| formula | symmetry | case | functional | remark | γ_surf [J/m²] |
|---|---|---|---|---|---|
| HfPd5In4(110) surface | P4/mmm, tetragonal | t_film = 4.7 Å | r2SCAN+SOC | doubtful: it includes the strain energy of another functional's geometry | 0.98 |
| NaGeP | P63mc | (11-20) surface, 9.0 Å film | r2SCAN+rVV10 | - | 0.91 |
| In3PAs2(100) surface | I-4m2, tetragonal | t_film = 8.5 Å | PET-MAD-S 1.6+D3(BJ) (machine-learned potential) | - | 0.73 |
| Y2RhSi2 | C2/m | (010) surface, 6.3 Å film | r2SCAN+D3(BJ) | doubtful: it includes the strain energy of another functional's geometry | 2.02 |
| TiCoNiCu(110) surface | P4mm, tetragonal | t_film = 6.3 Å | AM05 | doubtful: it includes the strain energy of another functional's geometry | 2.46 |
| Ni7In3 | C2/m | (100) surface, 6.5 Å film | r2SCAN+rVV10 | - | 1.76 |
| TaPd2 | Immm | (010) surface, 3.8 Å film | DFT (PBEsol) | - | 2.67 |
| Sc2Zr2Ag(110) surface | I4/mmm, tetragonal | t_film = 4.5 Å | SevenNet-l3i5 (machine-learned potential) | - | 0.77 |